First-principles data

r2SCAN+rVV10 gives S-site-doped 2H-WS2 (P63/mmc) with an atomic ratio Br/(S + Br) of 2.08% (7.7×10²⁰ cm⁻³) (bulk layered crystal, periodic array of neutral dopants, at the undoped r2SCAN+rVV10 lattice, site symmetry 3m) (remark: not checked against measurements) an average Br nearest-neighbor distance of 2.627 angstrom, a Br off-center displacement of 0.26 angstrom and a ⟨dNN⟩ of the replaced atom in the pure host of 2.409 angstrom.